Simulation summary

At the PBEsol level, Ca2NBr (R-3m) shows a formation energy of -1.56 eV/atom. According to LDA, AgInSe (Cmcm) (remark: doubtful: it includes the strain energy of another functional's geometry) has a formation energy of -0.01 eV/atom. At the r2SCAN-L level, NbCo2Ni (P4/mmm, no. 123) shows a formation energy of -0.18 eV/atom. At the r2SCAN level, Mg2AgAl (P63/mmc, no. 194) shows a formation energy of -0.08 eV/atom. According to r2SCAN+rVV10, K2ScSbTeS3 (Pm, no. 6) (remark: doubtful: it includes the strain energy of another functional's geometry) has a formation energy of -1.33 eV/atom. At the r2SCAN+rVV10 level, Ti4Cr (I4/m, no. 87) shows a formation energy of 0.08 eV/atom. According to rVV10, WTa2S5Te (P3m1, no. 156) has a formation energy of -0.87 eV/atom. At the r2SCAN+SOC level, TaV2Mo5 (I4/mmm, no. 139) shows a formation energy of -0.11 eV/atom. At the rMS-RPBEl level, hafnium monosilicide (HfSi) (Fm-3m, no. 225) shows a formation energy of -0.50 eV/atom. When HfSi (Pnma) is measured, the formation enthalpy is -142 kJ/mol (298 K). At the r2SCAN+D3(BJ)-ATM level, orthorhombic lanthanum tantalate (remark: doubtful: it includes the strain energy of another functional's geometry) shows a formation energy of -3.54 eV/atom. According to SCAN, H2Pb2Se2BrCl (Cm, no. 8) (remark: doubtful: it includes the strain energy of another functional's geometry) has a formation energy of -0.58 eV/atom. At the PBEsol level, B4Al3Sb4As3 (R3m, no. 160) shows a formation energy of 0.18 eV/atom.